We ran optB86b-vdW on a Bi4Ni(101) slab (P4/nbm) (9.0 Å thick) and found that its work function is 4.1 eV.